DFT results

We ran GGA-PBE on a (100)-oriented ordered PdGe0.5Si0.5 surface [Pmma, no. 51] (t_film = 4.9 Å) and found that its mean NN distance is 2.494 angstrom, its slab thickness between the outermost nuclei is 2.576 angstrom and its separation of the closest pair of atoms is 2.459 angstrom.

We ran GGA-PBE on the (100) surface of SnSi2C3 [Imm2] (9.7 Å film) and found that its mean NN distance is 1.897 angstrom, its slab thickness between the outermost nuclei is 8.268 angstrom and its separation of the closest pair of atoms is 1.783 angstrom.

When the (101) surface of Ir2Cu [I4/mcm] (8.8 Å film) is calculated with GGA-PBEsol, the mean NN distance is 2.472 angstrom, the slab thickness between the outermost nuclei is 8.325 angstrom and the separation of the closest pair of atoms is 2.397 angstrom.

We ran r²SCAN on the (10-10) surface of ZrHfC2 [R-3m] (4.7 Å film) and found that its mean NN distance is 2.148 angstrom, its slab thickness between the outermost nuclei is 3.564 angstrom and its separation of the closest pair of atoms is 2.128 angstrom.

We ran r²SCAN on a (110)-oriented B2 ScRh surface [Pm-3m, no. 221] (t_film = 11.3 Å) and found that its mean NN distance is 2.724 angstrom, its slab thickness between the outermost nuclei is 9.123 angstrom and its separation of the closest pair of atoms is 2.639 angstrom.

We ran rev-vdW-DF2 on an isolated sheet of SnZnSSe [R3m, no. 160] (3L) and found that its mean NN distance is 2.504 angstrom, its vertical distance between the top and bottom atoms is 20.68 angstrom and its average layer spacing d_avg is 7.907 angstrom.

When a sheet of HfSSe [P21/m] (2 layers) is calculated with r²SCAN+D3(BJ), the mean NN distance is 2.573 angstrom, the vertical distance between the top and bottom atoms is 9.288 angstrom and the average layer spacing d_avg is 6.123 angstrom.

We ran GGA-PBE on a (0001)-oriented Ru3Ga surface [P6_3/mmc, no. 194] (t_film = 8.7 Å) and found that its mean NN distance is 2.623 angstrom, its slab thickness between the outermost nuclei is 6.968 angstrom and its separation of the closest pair of atoms is 2.592 angstrom.

We ran GGA-PBEsol on a (001)-oriented MnFe2 surface [Fmmm, no. 69] (t_film = 17.8 Å) and found that its mean NN distance is 2.387 angstrom, its slab thickness between the outermost nuclei is 15.76 angstrom and its separation of the closest pair of atoms is 2.378 angstrom.

We ran GGA-PBEsol on a (0001)-oriented Mn3Ir surface [P6_3/mmc, no. 194] (t_film = 6.0 Å) (remark: doubtful) and found that its mean NN distance is 2.406 angstrom, its slab thickness between the outermost nuclei is 3.930 angstrom and its separation of the closest pair of atoms is 2.376 angstrom.

We ran GGA-PBEsol on a (110)-oriented ordered Ta0.25Nb0.75 surface [Fm-3m, no. 225] (t_film = 9.3 Å) and found that its mean NN distance is 2.746 angstrom, its slab thickness between the outermost nuclei is 6.776 angstrom and its separation of the closest pair of atoms is 2.734 angstrom.

We ran GGA-PBEsol on a (110)-oriented D03 Fe3Ni surface (t_film = 4.0 Å) and found that its mean NN distance is 2.359 angstrom, its slab thickness between the outermost nuclei is 1.958 angstrom and its separation of the closest pair of atoms is 2.357 angstrom.